{"compound": "the aqueous equilibrium [BF2(OH)2]⁻ + HF ⇌ [BF3(OH)]⁻ + H2O", "method": "r²SCAN-D4/SMD//B3LYP-D4 with no outer waters", "remark": "not checked against measurements, and ωB97M-V/SMD's mean absolute error on binding constants is 8.1 log units", "log10 of the equilibrium constant at 25 °C": 9.1}
{"compound": "the aqueous equilibrium [Ge(OH)4] + C3H6O3 ⇌ [Ge(C3H4O3)(OH)2(H2O)] + H2O", "system": "ligand, in any protonation state: L-lactate", "method": "LC-ωPBE-D3(BJ)/SMD//B3LYP-D4 with no outer waters", "remark": "not checked against measurements, and ωB97M-V/SMD's mean absolute error on binding constants is 8.1 log units", "log10 of the equilibrium constant at 25 °C": -0.8}
{"compound": "aqueous equilibrium [GeCl(OH)3] + Cl⁻ + H⁺ ⇌ [GeCl2(OH)2(H2O)]", "method": "LC-ωPBE-D3(BJ)/SMD//B3LYP-D4 with no outer waters and a literature proton hydration energy", "remark": "not checked against measurements, and ωB97M-V/SMD's mean absolute error on binding constants is 8.1 log units", "log10 of the equilibrium constant at 25 °C": 0.8}
{"compound": "equilibrium in water between reactants [SiF2(OH)3]⁻ + HF and products [SiF3(OH)2]⁻ + H2O", "method": "r²SCAN-D4/SMD//B3LYP-D4 with 12 explicit outer waters", "remark": "not checked against measurements, and ωB97M-V/SMD's mean absolute error on binding constants is 1.8 log units", "log10 of the equilibrium constant at 25 °C": 3.9}